Formula; Case; Method; Remark; Result
gas-phase reaction WO3 → WO2 + O; -; a collision-limit estimate on ωB97M(2)//PBE0-D3(BJ); not checked against measurements; "upper bound on log10(k∞/s⁻¹) at 200 °C -48.0; upper bound on log10(k∞/s⁻¹) at 300 °C -36.6; upper bound on log10(k∞/s⁻¹) at 400 °C -28.6"
gas-phase reaction GaF2(OH) → GaF(OH) + F; -; a collision-limit estimate on ωB97M(2)//PBE0-D3(BJ); not checked against measurements; "upper bound on log10(k∞/s⁻¹) at 200 °C -39.0; upper bound on log10(k∞/s⁻¹) at 300 °C -29.2; upper bound on log10(k∞/s⁻¹) at 400 °C -22.4"
gas-phase reaction ZrCl4(PMe3) → ZrCl4 + PMe3; -; a collision-limit estimate on CCSD(T)//PBE0-D3(BJ); not checked against measurements; "upper bound on log10(k∞/s⁻¹) at 200 °C 7.4; upper bound on log10(k∞/s⁻¹) at 300 °C 9.3; upper bound on log10(k∞/s⁻¹) at 400 °C 10.6"
gas-phase reaction WCl5(thf) → WCl5 + THF; thf: tetrahydrofuran; a collision-limit estimate on CCSD(T)//PBE0-D3(BJ); "not checked against measurements; spin-orbit coupling is treated only roughly"; "upper bound on log10(k∞/s⁻¹) at 200 °C 7.9; upper bound on log10(k∞/s⁻¹) at 300 °C 9.7; upper bound on log10(k∞/s⁻¹) at 400 °C 11.0"
gas-phase reaction GaCl(OiPr)2 → Ga(OiPr)2 + Cl; -; a collision-limit estimate on ωB97M-V//PBE0-D3(BJ); not checked against measurements; "upper bound on log10(k∞/s⁻¹) at 200 °C -30.1; upper bound on log10(k∞/s⁻¹) at 300 °C -21.9; upper bound on log10(k∞/s⁻¹) at 400 °C -16.2"
gas-phase reaction HfCp2I2 → HfCp2I + I; -; a collision-limit estimate on PBE0-D3(BJ); not checked against measurements; "upper bound on log10(k∞/s⁻¹) at 200 °C -16.4; upper bound on log10(k∞/s⁻¹) at 300 °C -10.6; upper bound on log10(k∞/s⁻¹) at 400 °C -6.5"
gas-phase reaction Ta(CH2SiMe3)Cl4 → TaCl4 + CH2SiMe3; -; a collision-limit estimate on CCSD(T)//PBE0-D3(BJ); not checked against measurements; "upper bound on log10(k∞/s⁻¹) at 200 °C -6.6; upper bound on log10(k∞/s⁻¹) at 300 °C -1.8; upper bound on log10(k∞/s⁻¹) at 400 °C 1.6"
gas-phase reaction [Ba(OMe)2]2 → 2 Ba(OMe)2; -; a collision-limit estimate on r²SCAN-D4//PBE0-D3(BJ); not checked against measurements; "upper bound on log10(k∞/s⁻¹) at 200 °C -1.2; upper bound on log10(k∞/s⁻¹) at 300 °C 2.6; upper bound on log10(k∞/s⁻¹) at 400 °C 5.2"
gas-phase reaction InCl2(NH2) → InCl(NH2) + Cl; -; a collision-limit estimate on r²SCAN-D4//PBE0-D3(BJ); not checked against measurements; "upper bound on log10(k∞/s⁻¹) at 200 °C -23.5; upper bound on log10(k∞/s⁻¹) at 300 °C -16.4; upper bound on log10(k∞/s⁻¹) at 400 °C -11.4"
the gas-phase reaction AlMe2Cl(NCMe) → AlMe2Cl + MeCN; NCMe: acetonitrile; a collision-limit estimate on r²SCAN-D4//PBE0-D3(BJ); not checked against measurements; "upper bound on log10(k∞/s⁻¹) at 200 °C 7.9; upper bound on log10(k∞/s⁻¹) at 300 °C 9.6; upper bound on log10(k∞/s⁻¹) at 400 °C 10.7"
gas-phase reaction ZrF(NMe2)3 → ZrF(NMe2)2 + NMe2; -; a collision-limit estimate on ωB97M-V//PBE0-D3(BJ); not checked against measurements; "upper bound on log10(k∞/s⁻¹) at 200 °C -20.9; upper bound on log10(k∞/s⁻¹) at 300 °C -13.8; upper bound on log10(k∞/s⁻¹) at 400 °C -8.8"
gas-phase reaction AlMe2(NHMe) → AlMe2 + NHMe; -; a collision-limit estimate on r²SCAN-D4//PBE0-D3(BJ); not checked against measurements; "upper bound on log10(k∞/s⁻¹) at 200 °C -25.0; upper bound on log10(k∞/s⁻¹) at 300 °C -17.4; upper bound on log10(k∞/s⁻¹) at 400 °C -12.1"
gas-phase reaction Mg(acac)2(PMe3) → Mg(acac)2 + PMe3; acac: acetylacetonato; a collision-limit estimate on CCSD(T)//PBE0-D3(BJ); "not checked against measurements; at the collision or kT/h limit"; upper bound on log10(k∞/s⁻¹) at 200 °C 13.0
the gas-phase reaction La(OMe)3 → La(OMe)2 + OMe; -; a collision-limit estimate on PBE0-D3(BJ); not checked against measurements; "upper bound on log10(k∞/s⁻¹) at 200 °C -29.2; upper bound on log10(k∞/s⁻¹) at 300 °C -20.9; upper bound on log10(k∞/s⁻¹) at 400 °C -15.1"
gas-phase reaction Mg(NiPr2)2 → Mg(NiPr2) + NiPr2; -; a collision-limit estimate on r²SCAN-D4//PBE0-D3(BJ); not checked against measurements; "upper bound on log10(k∞/s⁻¹) at 200 °C -10.5; upper bound on log10(k∞/s⁻¹) at 300 °C -5.1; upper bound on log10(k∞/s⁻¹) at 400 °C -1.2"
gas-phase reaction Al(SiH3)3 → Al(SiH3)2 + SiH3; -; a collision-limit estimate on ωB97M(2)//PBE0-D3(BJ); not checked against measurements; "upper bound on log10(k∞/s⁻¹) at 200 °C -13.9; upper bound on log10(k∞/s⁻¹) at 300 °C -8.5; upper bound on log10(k∞/s⁻¹) at 400 °C -4.7"